Calculated properties

formula	system	method	remark	(+2/+1) charge transition level above the a-InGaZnO4 VBM [eV]
O-vacancy defect with NH added, near the a-SiO2/a-InGaZnO4 heterointerface	0.3 Å from interface 1 on the amorphous SiO2 side	HISS	one site in one model; a metastable level in HSE06; the passivant doesn't stay bonded at the defect; includes a wider rearrangement of the stack; the same calculation in HSE06 missed its lab check	2.17